| Compound | System | Theory | Remark | Adsorption energy before reaction (negative if bound) [eV] | Reaction energy (from the separated reactants to the product) [eV] | Reaction energy (from the separated reactants to the product, at the best site found) [eV] |
|---|---|---|---|---|---|---|
| α-cristobalite SiO₂(101) with a surface chlorine density of 4.9 nm⁻² | etch step (*O)3SiCl + Cl2(g) → (*O)2SiCl2 + *OCl (Cl2 breaking the Si-O back bond), supercell cross-section 1.63 nm² | RPBE//r2SCAN+rVV10 | not checked against measurements | 0.24 | 3.12 | 3.21 |